Calculated properties

* SiO₂(101) (α-cristobalite, 4.9 single silanols/nm²), band of the O-H stretch of OH bonded to Hf and Si (one mode per cell) at the reacting site after the step O-H* + Hf(NEtMe)4 → O-Hf(NEtMe)3* + HNEtMe, slab model with a cell area of 1.6 nm²: rev-vdW-DF2 (remark: not checked against measurements; the product may have lower forms) infrared band strength per cell for out-of-plane polarisation 5.9 km/mol
* Si(001)-2×1 surface without adsorbates, band of the bend of GeH bonded to three Si (2 modes per cell) at the reacting site after the step SiH4(g) → SiH3* + H* (at neighbouring atoms of two dimers in one row (bare Ge and bare Ge)), slab model with a cell area of 2.4 nm²: r²SCAN+rVV10 (remark: not checked against measurements; this method's intensities are noisy on Si and Ge, and weak ones by twofold or more; the product may have lower forms) infrared band strength per cell for out-of-plane polarisation 0.4 km/mol